At the r²SCAN level, Cu$_6$Si$_2$O$_7$ (P2/c) shows an average distance from the Cu site to its first coordination shell of 2.078 angstrom.
According to r²SCAN, Cu4Rh2NiAl7 (C2/m) has an average distance from the Cu site to its first coordination shell of 2.670 angstrom.
According to r²SCAN, V$_4$Cu$_5$O$_{12}$ (C2/c) has an average distance from the Cu site to its first coordination shell of 2.045 angstrom.
At the GGA-PBEsol level, FeCoPd4Cu10 (C2/m) shows an average distance from the Cu site to its first coordination shell of 2.540 angstrom.
At the r²SCAN level, Sr$_2$YScCu$_4$Zn$_4$ (C2/m) (on the lattice of Sr2YScAu4Zn4) (remark: doubtful: the result may have an error that comes from the set-up or the analysis) shows an average distance from the Cu site to its first coordination shell of 2.714 angstrom.
According to GGA-PBEsol, Au2Cu4Sn3 (C2/m) has an average distance from the Cu site to its first coordination shell of 2.759 angstrom.